Simulation summary

We ran DFT-r2SCAN on LaPtAuSi2 [P4/nmm] and found that its B0 is 137 GPa.